formula	space group	case	functional	remark	computed bandgap [eV]	lab value
ordered Ge$_{0.8}$Si$_{0.2}$	Imma	-	GFN1-xTB (tight binding)	doubtful: the gap is so narrow that the bands may be crossed or inverted	0.04	Ge0.8Si0.2 (alloy, Fd-3m): band gap = 0.86 eV (single crystal)
Co$_3$Cu$_2$	C2/m	under biaxial strain of +1.6% in the (100) plane, other dimensions fixed	PBEsol	-	0.00	-